Simulation summary

Q: What does SevenNet-0 (machine-learned potential) give for CoPd3 in Pm-3m?
A: The mixing enthalpy (reference states: Pd and Co, both in space group Fm-3m) is 42.78 meV per atom.